DFT results

GaAlSb2 (space group P-4m2), Sn on Sb's site, an ordered alloy; DD-RSH-CAM (remark: spin-orbit coupling matters here, and is left out; may be too deep; this method missed its lab check); E(0/-1) - E_VBM: 0.17 eV; E_CBM - E(0/-1): 0.99 eV
OH-terminated m-ZrO2(001) (7.5 bridging OH nm⁻²), C atom (in C4H10AlO; bonded to 3 H and C; one of 2 alike) of the adsorbed product of the step O-H* + AlMe2(OiPr) → O-AlMe(OiPr)* + CH4, areal coverage of 0.93 per square nanometer; PBEsol ΔSCF on r²SCAN+rVV10 geometries (remark: its lab check passed, but had no case like this; the product may have lower forms); BE(C 1s) relative to E_vac of the surface prior to adsorption (single-line experimental calibration): 289.39 eV
[Ce(C2O4)2(H2O)5](aq), capped square antiprismatic, singlet, ligand bound by 4 carboxyl O; ligand, in any protonation state: oxalate; ωB97M-V/SMD//B3LYP-D4 with no outer waters; intrinsic atomic orbital (IAO) charge of the Ce atom: 1.39 e; mean intrinsic atomic orbital charge per oxalate ligand: -1.18 e; average IAO charge per water ligand: 0.19 e; most positive H atomic charge (IAO): 0.433 e
gas-phase ion-pair formation e⁻ + NbCl4(NHtBu) → NbCl3(NHtBu)⁺ + Cl⁻ + e⁻; r²SCAN-D4//ωB97X-D3(BJ) (remark: not checked against measurements); minimum energy thermochemically required for the reaction at 0 K: 6.40 eV
amorphous In-Zn oxide (In:Zn = 1:2), metal with a share of the trapped electrons at an O vacancy holding one H (charge -1; with two electrons trapped on metals); r²SCAN (remark: such values missed their lab check; a learned potential made the glass; most sites may ionize in a larger cell; some sites include a lasting rearrangement of the glass; most sites are probably less stable than at charge +1); average absolute value of e²qQ/h (C_Q) for ⁶⁷Zn at 19 such sites occupied by zinc: 21.7 MHz; minimum magnitude of the ⁶⁷Zn quadrupolar coupling constant C_Q over 19 sites where that atom is Zn: 7.4 MHz; maximum magnitude of the ⁶⁷Zn quadrupolar coupling constant C_Q over 19 sites where that atom is Zn: 45.8 MHz; ⁶⁷Zn C_Q magnitude std. dev. (1σ, 19 Zn sites): 12.4 MHz; size of the quadrupole coupling C_Q of ⁶⁷Zn, mean over the 4 sites where it's bonded to 2 O: 42.2 MHz; size of the quadrupole coupling C_Q of ⁶⁷Zn, mean over the 15 sites where it's bonded to 3 O: 16.2 MHz
elementary step Mo(CH2CHCHCH2)(CH2CHCCH2)* → Mo(CH2CHCHCH2)* + CH2CHCCH2* on Mo(110) at an O precoverage of 8.0 nm⁻², 1.12 nm² surface supercell; RPBE//rev-vdW-DF2 (remark: the layer rearranges into a higher form than its reference, and a lower one may exist; DFT didn't follow the whole path); forward barrier Ea,fwd, referenced to the adsorbed reactant: 1.04 eV; reverse barrier referenced to the products adsorbed separately: 1.28 eV
surface-hydroxylated α-Al2O3(0001) with bridge-bonded OH at an areal density of 15.3 nm⁻², band of the antisymmetric C-H stretch of CH3 bonded to Si (the higher in wavenumber of 2 such; 2 modes per cell) at the reacting site after the step O-H* + O-SiMe2(NMe2)* → (O)2SiMe2* + HNMe2 (earlier: SiMe2(NMe2)2 binds at O-H and loses NMe2 as HNMe2), 1.4 nm² supercell; r²SCAN+rVV10 (remark: not checked against measurements; the product may have lower forms); IIR per cell (E ⊥ surface): 5.5 km/mol
amorphous In-Zn-O with In:Zn = 1:1, Zn atom (neighbours O at 1.85 and 1.94 Å; H at 1.58 Å; nearest metal Zn at 2.88 Å; 1.58 Å from the defect) at an O vacancy with one H 2.0 Å away (charge -1; as H on metal; the missing O was bonded to 1 In and 3 Zn; the metals nearest to the vacant site are In at 1.6 Å, Zn at 1.9 Å, Zn at 2.1 Å, Zn at 2.6 Å and Zn at 3.3 Å); LAK ΔSCF on r²SCAN geometries (remark: not checked against measurements; a learned potential made the glass; it may ionize in a larger cell; metals trap two of the electrons, and in HSE06 such forms are almost never as stable as charge +1; without the cell's charged background, about 0.2 eV higher per unit of positive charge); core-electron binding energy shift ΔCEBE of Zn 2p from the Zn mean in the defect-free film: 0.61 eV
a-In–Ga–Zn–O with cation ratio In:Ga:Zn = 1:4:1, O atom (bonded to 3 Ga at 1.83 to 2.26 Å), quenched, defect-free, sample ID 8; HSE06 on r²SCAN geometries (remark: such values missed their lab check; a learned potential made the glass); ¹⁷O QCC (C_Q): 6.86 MHz
beta-Ga2O3 (space group C2/m), Ag on Ga's site, charge -2, on the Ga site with 6 O at 1.94 to 2.07 Å, atom: O with 2 Ga at 1.78 Å and 1 Ag at 2.21 Å, 2.2 Å from the defect; PBEsol ΔSCF on r²SCAN geometries (remark: such values missed their lab check); O 1s XPS chemical shift vs. the equivalent site in the defect-free crystal: -1.53 eV; O 1s BE shift referenced to the mean over O sites in the pristine host: -1.42 eV
amorphous Ga-Zn-O with Ga:Zn = 5:1, O atom (bonded to 3 Ga; 2.71 Å from the defect) at interstitial H (charge -1; as H on metal; nearest metals Ga at 1.6 Å, Ga at 2.7 Å, Ga at 3.2 Å, Ga at 3.2 Å and Zn at 3.4 Å); LAK on r²SCAN geometries (remark: such values missed their lab check; a learned potential made the glass; usually not the lowest form at this charge; includes a lasting rearrangement of the glass); ¹⁷O QCC (C_Q): 4.99 MHz
amorphous InGaZnO4 with 6.9 OH per nm², reaction O-H* + SiMe3(NHSiMe3) → O-SiMe3* + SiMe3(NH2) (first ligand exchange), 1.16 nm² cell; r²SCAN+rVV10 (remark: this method missed its lab check on barriers; one patch of a glass that a learned potential made); reaction barrier with respect to the adsorbed initial state: 1.13 eV; relative energy of the TS (separated reactants = 0): -0.23 eV; reverse activation energy relative to the adsorbed products: 1.79 eV; overall kinetic barrier (largest E_later − E_earlier over all pairs of states, counting desorption): 1.27 eV
(110)-oriented silicon with hydrogen surface termination outside the reaction site, band of the bend of SiH bonded to Ge and two Si (2 modes per cell) beside the reacting site before the step SiH2Cl2(g) → SiH2Cl* + Cl* (at two bonded surface atoms (bare Ge and bare Ge)), 1.3 nm² supercell; rev-vdW-DF2; intensity-weighted average harmonic wavenumber: 590 1/cm
In_i in amorphous Zr2Al2O7, charge state +2, EF at midgap, averaged over the lowest-energy site of each cell; PBEsol on r²SCAN geometries (remark: not checked against measurements; a learned potential made the glass); heat of solution relative to bulk In: 1.28 eV; solution energy relative to a free indium atom: -1.44 eV
m-Hf0.5Zr0.5O2 (001) slab in vacuum (P21/c, 6 cation layers), Hf and Zr in alternate planes, 2×1 cell, bare, doped with 1 Zn for Hf and 1 O vacancy per 53 Å² cell, dopants in the outermost cation layer at the face with the lower vacuum level before doping; r²SCAN+rVV10 (remark: this method missed its lab check); segregation energy from the film center, negative if favorable: -1.776 eV per Zn
reaction Rh(MeCp)(chd)* → Rh(cyclo[C(CH2)CHCHCHCH])(chd)* + H* on Rh(100), chd: 1,3-cyclohexadiene; RPBE//rev-vdW-DF2 (remark: an adsorbed state has a lower form, perhaps behind a barrier; the reactant is unbound in this method, so this means little); forward barrier Ea,fwd, referenced to the adsorbed reactant: 0.43 eV